DFT results

r2SCAN gives the (001) CuHfSi surface [Pnma] a workfunction of 4.6 eV.
r2SCAN predicts that Dy9Nd6H4O15F11 [Cm] has a calculated density of 7.53 g/cm3 and a formation energy with respect to competing phases of 28 meV/atom.
r2SCAN predicts that TaMoBC [Cmcm] has a B_0 of 331 GPa.
r²SCAN+rVV10 predicts that the (001) I-copper tungsten selenide surface has a surface energy γ of 0.2 J/m2.